Computed values

tetragonal SrTiO3, Pt incorporated on the Ti sublattice (PtTi), charge -1, spin 1/2, about C1 symmetry, nucleus: Ti with 6 O at 1.79 to 2.03 Å, 3.93 Å from the atom with the most spin by PBEsol on HSE06 geometries (remark: not checked against measurements; some of the distortion may be the host's own) -> ⁴⁷Ti quadrupolar coupling constant -24.9 MHz
rutile (TiO2), Ir incorporated on the Ti sublattice (IrTi), charge +3, spin 1, about D2h symmetry, nucleus: Ti with 6 O at 1.84 to 2.10 Å, 3.08 Å from the atom with the most spin, mean of 2 alike by r²SCAN on HSE06 geometries (remark: not checked against measurements; the ground state is unsure) -> ⁴⁷Ti quadrupolar coupling constant 11.9 MHz
HfSiO4 (space group I4_1/amd), Ti–Si complex (TiHf–SiHf), charge -1, spin 1/2, about Cs symmetry, nucleus: Ti with 7 O at 1.97 to 2.21 Å, part of the defect and with the most spin by DD-PBE0 on HSE06 geometries (remark: not checked against measurements) -> ⁴⁷Ti quadrupolar coupling constant 45.7 MHz